Calculations on an As dangling bond (backed by two Ga and one In) with O in place of the As near the interface of Al2O3 on In0.5Ga0.5As(110) (interface 2: lower (110) face of In0.5Ga0.5As abutting Al2O3, 1.0 Å into In0.5Ga0.5As) with r2SCAN (remark: one site in one model; a nearby site is lower; a lower state of another sort isn't counted; includes a wider rearrangement of the stack; not checked against measurements) yield a passivation reaction energy (negative if exothermic) exchanging atoms with O2 molecules and grey As (Fermi level at mid-gap of In0.5Ga0.5As) of -2.30 eV.
With HISS, we obtain for an As dangling bond (backed by two Ga and one Al) with O in place of the As near the interface of Al2O3 on As-terminated GaAs(001) (bottom As-terminated (001) GaAs/Al2O3 interface #2, site 1.0 Å into GaAs) (remark: one site in one model; not checked against measurements) a passivation reaction energy (negative if exothermic) exchanging atoms with O2 molecules and grey As (Fermi level at mid-gap of GaAs) of -1.66 eV.